Simulation summary

CaZn7O8 (P3m1, No. 156) by r2SCAN -> average partial charge on calcium by Bader partitioning 1.53 e, average partial charge on zinc by Bader partitioning 1.27 e, average partial charge on oxygen by Bader partitioning -1.31 e
Sc2GaSn3 (I41/amd, No. 141) by r2SCAN -> average partial charge on scandium by Bader partitioning 1.42 e, average partial charge on gallium by Bader partitioning -0.36 e, average partial charge on tin by Bader partitioning -0.83 e
Ho2FeC4 (Ibam, No. 72) by r2SCAN -> average partial charge on holmium by Bader partitioning 1.83 e, average partial charge on iron by Bader partitioning 0.62 e, average partial charge on carbon by Bader partitioning -1.07 e
La2PdGe3 (Pmm2, No. 25) by r2SCAN -> average partial charge on lanthanum by Bader partitioning 1.54 e, average partial charge on palladium by Bader partitioning -0.91 e, average partial charge on germanium by Bader partitioning -0.73 e
MgTa2Ru5B2 (P4/mbm, No. 127) by r2SCAN -> average partial charge on magnesium by Bader partitioning 1.57 e, average partial charge on tantalum by Bader partitioning 1.46 e, average partial charge on ruthenium by Bader partitioning -0.80 e, average partial charge on boron by Bader partitioning -0.25 e
B2 RhGa by r2SCAN -> average partial charge on rhodium by Bader partitioning -0.67 e, average partial charge on gallium by Bader partitioning 0.67 e
Fe2VBr8 (C2/m, No. 12) by r²SCAN+U+rVV10 -> average partial charge on iron by Bader partitioning 1.38 e, average partial charge on vanadium by Bader partitioning 1.42 e, average partial charge on bromine by Bader partitioning -0.52 e
W3MoCr4 (P4/mmm, No. 123) by r2SCAN -> average partial charge on tungsten by Bader partitioning -0.26 e, average partial charge on molybdenum by Bader partitioning -0.13 e, average partial charge on chromium by Bader partitioning 0.23 e
Ti6SnBi (Pm-3, No. 200) by r2SCAN -> average partial charge on titanium by Bader partitioning 0.57 e, average partial charge on tin by Bader partitioning -1.77 e, average partial charge on bismuth by Bader partitioning -1.63 e
KSrPSe4 (P21/m) by r²SCAN+rVV10 -> average partial charge on potassium by Bader partitioning 0.84 e, average partial charge on strontium by Bader partitioning 1.53 e, average partial charge on phosphorus by Bader partitioning 0.55 e, average partial charge on selenium by Bader partitioning -0.73 e
Mg4In15Sn (P4/mmm, No. 123) by r2SCAN -> average partial charge on magnesium by Bader partitioning 1.43 e, average partial charge on indium by Bader partitioning -0.38 e, average partial charge on tin by Bader partitioning -0.10 e
CsRbSiTeSeS (C2/m, No. 12) by r²SCAN+rVV10 -> average partial charge on cesium by Bader partitioning 0.80 e, average partial charge on rubidium by Bader partitioning 0.81 e, average partial charge on silicon by Bader partitioning 2.06 e, average partial charge on tellurium by Bader partitioning -0.92 e, average partial charge on selenium by Bader partitioning -1.32 e, average partial charge on sulfur by Bader partitioning -1.42 e
AgVCl5 (C2/c) by r²SCAN+U+rVV10 -> average partial charge on silver by Bader partitioning 0.55 e, average partial charge on vanadium by Bader partitioning 1.86 e, average partial charge on chlorine by Bader partitioning -0.48 e
Ba2HfF8 (Cm, No. 8) by r2SCAN -> average partial charge on barium by Bader partitioning 1.74 e, average partial charge on hafnium by Bader partitioning 2.92 e, average partial charge on fluorine by Bader partitioning -0.80 e
CeRh3B2 (P6/mmm, No. 191) by r2SCAN -> average partial charge on cerium by Bader partitioning 1.40 e, average partial charge on rhodium by Bader partitioning -0.40 e, average partial charge on boron by Bader partitioning -0.11 e
AcZnIO6 (P312, No. 149) by r2SCAN -> average partial charge on zinc by Bader partitioning 1.39 e, average partial charge on actinium by Bader partitioning 2.44 e, average partial charge on iodine by Bader partitioning 3.66 e, average partial charge on oxygen by Bader partitioning -1.25 e